Calculated properties

Compound & Symmetry & Case & Functional & Remark & Result \\
\hline
Mo1 S1 Se3 W1 & Cm & two-dimensional (2D) nanosheet, 1 ML & PBE+D3(BJ) & doubtful & electron band mass 0.51 m_0 \\
Ge2 Si2 Ta1 Ti1 & F222 & (110) surface, 8.4 Å thick film & r2SCAN & - & workfunction 4.22 eV \\
C1 Hf2 N3 V2 & C2/m & (010) surface, 4.6 Å thick film & LDA & doubtful: it includes the strain energy of another functional's geometry & γ_surf 3.27 J/m^2 \\
S1 Se1 W1 & R3m & two-dimensional (2D) nanosheet, N = 2 layers & PBE+D3(BJ) & - & average nearest-neighbour interatomic distance 2.454 Å; separation of the outermost nuclei along the surface normal 9.473 Å; average interlayer spacing 6.211 Å \\
CaTe2 & Pa-3 & - & PBE & - & directionally averaged hole effective mass (harmonic mean) 0.920 m_0 \\
Ge1 S1 Se1 & C2 & gallium-on-germanium substitution, 1/12 substitution & PW91 & doubtful: the moment doesn't fit the electron count, so bands are partly filled on this k-mesh & total spin moment per cell 0.666 Bohr magnetons; maximum site-projected spin moment 0.133 Bohr magnetons \\
B1 Cu1 La1 O5 Sr1 & P4bm & - & PBE & - & computed band gap 0.00 eV \\
As3 Ga3 In2 N2 & Imm2 & (100) surface, 7.8 Å thick film & LDA & doubtful: it includes the strain energy of another functional's geometry & γ_surf 0.73 J/m^2 \\